Calculated properties

Calculations on Cu₄NiZr₃ [P4/mmm] with r2SCAN yield a magnetic moment of 0.16 μB/atom.